DFT results

Crystal  Case  Theory  Remark  Result
Ruddlesden–Popper (RP) compound Ca2TiO4  (001) thin film, -2% biaxial epitaxial strain, Pbca symmetry  r2SCAN+rVV10  not checked against measurements  fractional contribution of oxygen to the valence band edge 0.97; Ti contribution to the conduction band minimum 0.96
Ti-site-substituted SrTiO3 in the perovskite structure (1 Zr per 4 f.u.)  (110) epilayer with -2% biaxial strain, sp. gr. P1  r2SCAN+rVV10  not checked against measurements; for one orientation of the dopants  fractional contribution of oxygen to the valence band edge 0.96; Ti contribution to the conduction band minimum 0.89; O contribution to the conduction band minimum 0.07
Ge-doped rutile TiO2 (1 Ge replacing Ti in 8 formula units)  C2/m phase, (110) film, biaxial strain of -2%  r2SCAN+rVV10  not checked against measurements; for one orientation of the dopants  fractional contribution of oxygen to the valence band edge 0.98; Ti contribution to the conduction band minimum 0.90; O contribution to the conduction band minimum 0.08
TiO2 (anatase)  (001)-oriented film strained by 50% of its lattice mismatch with CaRuO3, I41/amd phase  r2SCAN+rVV10  not checked against measurements  fractional contribution of oxygen to the valence band edge 0.97; Ti contribution to the conduction band minimum 0.98
Ruddlesden–Popper (RP) compound Ba3Ti2O7  (001) film at +2% biaxial strain, space group Fmm2  r2SCAN+rVV10  not checked against measurements  fractional contribution of oxygen to the valence band edge 0.98; Ti contribution to the conduction band minimum 0.86; O contribution to the conduction band minimum 0.12
perovskite-type LaYbO3  sp. gr. Pnma, zero external stress  r2SCAN+rVV10  not checked against measurements; 4f levels left out  fractional contribution of oxygen to the valence band edge 0.81; fractional contribution of ytterbium to the valence band edge 0.14; fractional contribution of lanthanum to the valence band edge 0.05; La contribution to the conduction band minimum 0.67; Yb contribution to the conduction band minimum 0.31
anatase TiO2 with 1 Sr for Ti and 2 interstitial H in 16 formula units  lowest arrangement found, stress-free, space group C2  r2SCAN+rVV10  not checked against measurements  fractional contribution of oxygen to the valence band edge 0.97; Ti contribution to the conduction band minimum 0.96
Sr-site-substituted SrTiO3 in the perovskite structure (1 Ba per 8 f.u.)  relaxed to zero stress, R3m symmetry  r2SCAN+rVV10  not checked against measurements  fractional contribution of oxygen to the valence band edge 0.99; Ti contribution to the conduction band minimum 0.93
rutile-phase TiO2 containing 1 In and 1 Sb in place of Ti atoms per 8 formula units  most stable of the configurations tested, unstressed, monoclinic Cm  r2SCAN+rVV10  not checked against measurements  fractional contribution of oxygen to the valence band edge 0.99; Ti contribution to the conduction band minimum 0.73; O contribution to the conduction band minimum 0.13; Sb contribution to the conduction band minimum 0.08; In contribution to the conduction band minimum 0.06
anatase TiO2  (112) film at -3% biaxial strain, space group C2/c  r2SCAN+rVV10  not checked against measurements  fractional contribution of oxygen to the valence band edge 0.97; Ti contribution to the conduction band minimum 0.97
rutile TiO2 with 2 La for Ti and 1 O vacancy in 8 formula units  lowest arrangement found, (110) film at 0% biaxial strain, space group P1  r2SCAN+rVV10  not checked against measurements; the rutile cell is partly reconstructed; for one orientation of the dopants  fractional contribution of oxygen to the valence band edge 0.96; Ti contribution to the conduction band minimum 0.89; O contribution to the conduction band minimum 0.10
oxygen-deficient Ca-doped rutile TiO2 (1 Ti-site Ca and 1 O vacancy in 8 f.u.)  most stable of the configurations tested, unstressed, monoclinic Cm  r2SCAN+rVV10  not checked against measurements  fractional contribution of oxygen to the valence band edge 0.98; Ti contribution to the conduction band minimum 0.92; O contribution to the conduction band minimum 0.08
a (001) superlattice of anatase TiO2 and SnO2  1 and 1 cation planes in turn, stress-free, space group I-4m2  r2SCAN+rVV10  not checked against measurements  fractional contribution of oxygen to the valence band edge 0.98; Ti contribution to the conduction band minimum 0.98
rocksalt SrO/BaO (001) superlattice  periodic 1/1 stack of cation planes, vanishing stress tensor, sp. gr. P4/mmm  r2SCAN+rVV10  not checked against measurements; its symmetry isn't settled  fractional contribution of oxygen to the valence band edge 0.86; fractional contribution of barium to the valence band edge 0.14; Sr contribution to the conduction band minimum 0.60; Ba contribution to the conduction band minimum 0.38
rutile polymorph of TiO2  (100) film clamped to the lattice of RuO2, space group Pnn2  r2SCAN+rVV10  not checked against measurements  fractional contribution of oxygen to the valence band edge 1; Ti contribution to the conduction band minimum 0.95; O contribution to the conduction band minimum 0.05
perovskite-type SrSnO3  orthorhombic Pnma film, (001) epitaxy, isotropic in-plane strain +3%  r2SCAN+rVV10  not checked against measurements  fractional contribution of oxygen to the valence band edge 0.95; O contribution to the conduction band minimum 0.51; Sn contribution to the conduction band minimum 0.45